When trigonal TaMoC2 (P3) is calculated with DFT (r2SCAN), the density of electronic states g(E) within roughly 0.4 eV on either side of the Fermi level is 0.296 states/eV per atom.

We ran DFT-PBEsol on rhombohedral IrCo3Ni (R3m) and found that its K_0 is 252 GPa.

When the (11-20) trigonal MgHgTe2 surface (P3m1) (4.6 Å thin film) is calculated with hybrid DFT (HSE06), the mean nearest-neighbour distance is 2.735 Å, the film thickness t from the outermost nuclear positions is 2.822 Å and the minimum distance between any two atoms is 2.724 Å.

When nitrogen-site phosphorus (site 3 of 5) in monoclinic Ga5AlN5As (Cm) (site fraction 1/15) is calculated with DFT (LDA) (remark: doubtful: it includes the strain energy of another functional's geometry), the substitutional energy is 2.40 eV.

When a neutral vacancy on the palladium sublattice in tetragonal PdRh2Se4 (I41/amd) (supercell of 28 atoms) is calculated with DFT (r2SCAN), the average displacement of first-nearest-neighbor atoms away from the defect site is -0.029 Å and the maximum change in position of a host atom is 0.048 Å.

We ran DFT (r2SCAN) on silicon-site germanium in orthorhombic CaLaGaSi (Amm2) (site fraction 1/7) and found that its substitutional energy is -0.33 eV.

We ran DFT-PBEsol on the (11-20) rhombohedral BaSrTe2 surface (R3m) (7.0 Å thin film) and found that its ionisation energy is 4.04 eV.

When the (11-20) rhombohedral CaCu2Si surface (R-3m) (8.1 Å thin film) is calculated with hybrid DFT (HSE06) (remark: doubtful: it includes the strain energy of another functional's geometry), the surface energy σ is 1.13 J m⁻².

When the (10-10) hexagonal Mg3Y3Ir2Au surface (P-62m) (12.7 Å thin film) is calculated with optB88-vdW, the calculated band gap is 0.00 eV.

When tetragonal La2FeIn8 (P4/mmm) is calculated with DFT (r2SCAN) (remark: not the ground state), the density of electronic states g(E) within roughly 0.4 eV on either side of the Fermi level is 0.492 states/eV per atom, the spin polarization near the Fermi level is -12.95 % and the largest local magnetic moment (spin contribution) is 2.631 μB.

When ZrTiGe2O8 (I-4) is calculated with DFT-PBEsol, the enthalpy of formation is -2.47 eV atom⁻¹.

We ran DFT (r2SCAN) on the (100) orthorhombic Sn2Ge3C surface (Imm2) (3.9 Å thin film) and found that its CBM depth below vacuum is 4.06 eV.

We ran SevenNet-0 (machine-learned potential) on a neutral vacancy on the nitrogen sublattice in orthorhombic In4NP3 (Pmm2) (pure-element reservoirs, 32-atom supercell) and found that its formation energy is -0.22 eV.

When the (010) surface of Co5NiGa6 (Cmmm) (18.1 Å film) is calculated with HISS, the magnetic moment is 0.64 μ_B/atom.

When Hg substituting for Al (site 2 of 2) in Ga2AlN3 (Pm) (1 in 8) is calculated with DFT (r2SCAN), the unit-cell parameter a is 5.490 Å, the unit cell dimension b is 3.176 Å, the lattice constant c is 7.760 Å, the ⟨d⟩ from the doped site to its 4 NNs is 2.213 Å and the lattice volume change on a per-atom basis is 2.036 %.

We ran optB88-vdW on silver-site gold in tetragonal BaMg2AgZn (I4mm) (site fraction 1/9) and found that its density of electronic states g(E) within roughly 0.4 eV on either side of the Fermi level is 0.668 states/eV per atom.

When oxygen-site fluorine (next to 2 Ir and 1 W) in orthorhombic IrWO5 (Amm2) (site fraction 1/20) is calculated with DFT (r2SCAN), the substitutional energy is -0.04 eV.

When an atomically thin sheet of monoclinic CrPS3Te (C2/m) (2-layer slab) is calculated with DFT (LDA), the ionisation energy is 5.72 eV.

We ran HSEsol on a neutral vacancy on the barium sublattice in cubic Ba2ScPbO6 (Fm-3m) (supercell of 30 atoms) and found that its density of electronic states g(E) within roughly 0.4 eV on either side of the Fermi level is 0.731 states/eV per atom.

When the (010) orthorhombic Ag2In surface (Pnma) (8.4 Å thin film) is calculated with HISS (remark: doubtful: it includes the strain energy of another functional's geometry), the surface energy σ is 0.82 J m⁻².

When monoclinic SrPd3P (C2/m) is calculated with r²SCAN+SOC, the density of electronic states g(E) within roughly 0.4 eV on either side of the Fermi level is 0.403 states/eV per atom.

When a neutral nickel-on-indium antisite defect in tetragonal Ni8In2Bi (P4/mmm) (pure-element reservoirs, 44-atom supercell) is calculated with BEEF-vdW (remark: doubtful: it includes the strain energy of another functional's geometry), the formation energy is 0.31 eV.

We ran HISS+SOC on the (100) tetragonal BeTl2SiTe4 surface (I-42m) (4.2 Å thin film) (remark: doubtful: it includes the strain energy of another functional's geometry) and found that its surface energy σ is 0.21 J m⁻².

We ran r²SCAN+D3(BJ) on an atomically thin sheet of monoclinic InGa2Te2Se (Cm) (2-layer slab) and found that its energy of cleavage is 0.27 J m⁻².

When molybdenum-site tin in epsilon-MoO3 (site fraction 1/8) is calculated with r²SCAN+rVV10, the substitutional energy is 5.84 eV.

We ran mBEEF on neutral interstitial oxygen in tetragonal Zr2AgIn (P4/mmm) (supercell of 32 atoms) and found that its density of electronic states g(E) within roughly 0.4 eV on either side of the Fermi level is 0.728 states/eV per atom.

When Pd6SnSb2 (P-62m) is calculated with PET-OMat-S (machine-learned potential), the Hill shear modulus is 35.77 GPa, the Young's modulus (Voigt–Reuss–Hill average) is 98.20 GPa, the elastic tensor component C11 is 202.6 GPa, the elastic tensor component C12 is 127.3 GPa, the elastic tensor component C13 is 108.1 GPa and the elastic tensor component C33 is 126.1 GPa.

When the (10-10) hexagonal Hf3Pd2In3 surface (P-62m) (12.9 Å thin film) is calculated with DFT (r2SCAN), the surface energy σ is 1.74 J m⁻².

We ran DFT (LDA) on the (100) tetragonal NpFe2Si2 surface (I4/mmm) (3.9 Å thin film) (remark: doubtful: the result may have an error that comes from the set-up or the analysis) and found that its largest local magnetic moment (spin contribution) is 1.104 μB.

We ran hybrid DFT (HSE06) on the (010) monoclinic Y6CuSe3S2 surface (C2/m) (17.8 Å thin film) (remark: doubtful: it includes the strain energy of another functional's geometry) and found that its surface energy σ is 0.96 J m⁻².

When the (100) surface plane of Rh2O3(II) (10.8 Å thin film) is calculated with r²SCAN+SOC (remark: doubtful: it includes the strain energy of another functional's geometry), the surface energy σ is 1.60 J m⁻².

When the (101) tetragonal V8Ru surface (I4/mmm) (8.4 Å thin film) is calculated with DFT (r2SCAN), the WF is 3.86 eV.